{"formula": "thermal ALD of CoSi2 on Si-terminated CoSi2(111) using CoCl2, SiH4 and H2 in sequence", "case": "doses: 10 Pa for 2 s then 100 Pa for 10 s then 100 Pa for 10 s, with 5 s purges", "xc": "a mean-field microkinetic model on optB88-vdW//rev-vdW-DF2 (worse than guessing on published processes)", "remark": "this model missed its lab check; growth from the precursor alone may be false; some by-products' volatility is assumed; saturation is unsure, as dense layers rebuild the surface; self-limited growth; the amount may depend on the film's assumed reach", "net Co growth per cycle (200 °C) [atoms/nm²]": 21, "net Si growth per cycle (200 °C) [atoms/nm²]": 42}